Rb2Sr2PbTe (P4mm) / DFT-r2SCAN / formation energy per atom: -0.88 eV atom⁻¹